Computed values

a (001)-oriented Nd2IrCu surface [#11] was studied in RPA, on RPBE's structures, where its E_ads(H) from the RPA equals -0.51 eV.
Within RPA, on RPBE's structures, the (10-10) surface of ReB2-type RuB2 [P63/mmc] (sites: 1) is found to have an E_ads(H) from the RPA of -0.60 eV, an E_ads(S) from the RPA of -1.49 eV and a RPA adsorption energy of H relative to that of S of 0.88 eV.
Within RPA, on RPBE's structures, a (112)-oriented ThCr2Si2-type SrPd2Sb2 surface (sites: 2) is found to have an E_ads(H) from the RPA of 0.27 eV, an adsorption energy of CO in the random phase approximation of -0.51 eV and an adsorption energy difference (H minus CO) in the random phase approximation of 0.78 eV.
a (0001)-oriented Pt3Bi4Te2 surface [#157] was studied in RPA, on RPBE's structures, where its E_ads(H) from the RPA equals 0.69 eV.
a (101)-oriented L10 PdZn surface [#123] (sites: 1) was studied in RPA, on RPBE's structures, where its E_ads(H) from the RPA equals -0.20 eV, its adsorption energy of CO in the random phase approximation equals -0.63 eV and its adsorption energy difference (H minus CO) in the random phase approximation equals 0.43 eV.
Within RPA, on RPBE's structures, a (001)-oriented BaRuRhGe2 surface [#119] (sites: 1) is found to have an E_ads(H) from the RPA of 0.00 eV, an adsorption energy of CO in the random phase approximation of -0.48 eV and an adsorption energy difference (H minus CO) in the random phase approximation of 0.48 eV.
Within RPA, on RPBE's structures, a (010)-oriented uranium borocarbide surface [#63] (sites: 1) is found to have an E_ads(H) from the RPA of -0.18 eV.
The (001) surface of Zr2MoSi4As2 [I4/mmm] (sites: 1) was studied in RPA, on RPBE's structures, where its E_ads(H) from the RPA equals -0.16 eV.
Within RPA, on RPBE's structures, a (001)-oriented MgPdAl surface [#62] (sites: 2) is found to have an E_ads(H) from the RPA of -0.27 eV, an adsorption energy of CO in the random phase approximation of -0.44 eV and an adsorption energy difference (H minus CO) in the random phase approximation of 0.17 eV.
a (001)-oriented Mg2RuIrSi2 surface [#115] (sites: 1) was studied in RPA, on RPBE's structures, where its E_ads(H) from the RPA equals -0.09 eV, its adsorption energy of CO in the random phase approximation equals -0.53 eV and its adsorption energy difference (H minus CO) in the random phase approximation equals 0.44 eV.
The (001) surface of Co3Pd [P4/nmm] (sites: 1) was studied in RPA, on RPBE's structures, where its E_ads(H) from the RPA equals -0.23 eV.
a (010)-oriented Ca2HfO4 surface [#55] (sites: 1) was studied in the study of adsorption in the RPA (on RPBE's orbitals and r2SCAN's structures), where its E_ads(H) from the RPA equals 0.97 eV.
a (100)-oriented Zn3MoN4 surface [#215] (sites: 1) was studied in RPA, on RPBE's structures, where its E_ads(H) from the RPA equals -0.37 eV.
Within RPA, on RPBE's structures, the (001) surface of RuPd [P4/nmm] is found to have an E_ads(H) from the RPA of -0.32 eV, an adsorption energy of CO in the random phase approximation of -0.89 eV and an adsorption energy difference (H minus CO) in the random phase approximation of 0.56 eV.
Within RPA, on RPBE's structures, a (100)-oriented Ti3TaC4 surface [#221] (sites: 1) is found to have an E_ads(H) from the RPA of -0.25 eV.
a (011)-oriented Pt2GeSi surface [#11] (sites: 2) was studied in RPA, on RPBE's structures, where its E_ads(H) from the RPA equals -0.73 eV, its adsorption energy of CO in the random phase approximation equals -0.19 eV and its adsorption energy difference (H minus CO) in the random phase approximation equals -0.54 eV.